Calculated properties

Formula, Symmetry, Case, Functional, Remark, Result
CaO4, P2/m, -, GGA-PBEsol, -, lowest optical-branch frequency at the BZ center (negative for an imaginary mode) 72.12 1/cm
PtSiS (100) surface, Pca2_1, slab thickness = 11.5 Å, WC, doubtful: it includes the strain energy of another functional's geometry, surface energy 1.42 J m⁻²